Calculated properties

amorphous InGaZnO₄ generated with a cooling rate of 270 K/ps, Ga atom (bonded to 4 O; 2.69 Å from the defect) at an O vacancy holding one H (charge -1; as H on metal; the missing O was bonded to 1 In, 1 Ga and 1 Zn; nearest metals Zn at 1.6 Å, In at 2.0 Å, Ga at 2.5 Å, Zn at 3.1 Å and Zn at 3.5 Å) / HSE06 on r²SCAN geometries (remark: such values missed their lab check; a learned potential made the glass; it may ionize in a larger cell; metals trap two of the electrons, and in HSE06 such forms are almost never as stable as charge +1; includes a lasting rearrangement of the glass) / nuclear quadrupole coupling constant C_Q of ⁷¹Ga -16.2 MHz